Calculated properties

Co2CuTe4 (space group I41/amd), neutral antisite copper on the cobalt sublattice, 28-site supercell | r2SCAN | mean outward NN displacement Δr around the defect 0.096 Å | largest displacement of a host atom 0.106 Å
Th2NAsO (space group P3m1), neutral Th vacancy (next to 3 N and 1 O), 30-atom cell | r2SCAN | mean outward NN displacement Δr around the defect 0.382 Å | largest displacement of a host atom 0.454 Å
RhTiP (space group P31m), neutral antisite titanium on the rhodium sublattice, 27-site supercell | r2SCAN | mean outward NN displacement Δr around the defect 0.042 Å | largest displacement of a host atom 0.164 Å
Mo15Ta (space group Pm-3m), neutral molybdenum-site vacancy (site 2 of 4), 32-site supercell | r2SCAN | mean outward NN displacement Δr around the defect -0.015 Å | largest displacement of a host atom 0.035 Å